[r²SCAN] ReFeLaO6 (No. 15): ρ = 6.84 g cm⁻³, cohesive energy per atom = 5.96 eV atom⁻¹, density of states at the Fermi energy = 0.195 per eV per atom
[r2SCAN+U+rVV10] NaVWCl6 (P-31c): ρ = 3.60 g cm⁻³, E_compound − E_competing phases = 34 meV per atom
[PBE with spin-orbit coupling, by independent particles and with the shift to HSE06's gap, at long wavelengths] Be2Mg3Te5 (No. 36), gap: HSE06, wavelength: 589, thickness: 500: zero-frequency IPA refractive index n(0) including spin–orbit interaction = 2.48, zero-frequency IPA birefringence including spin–orbit interaction = 0.016
[r²SCAN] NiMn4Li4As4 (No. 8): heat of formation = -0.5 eV atom⁻¹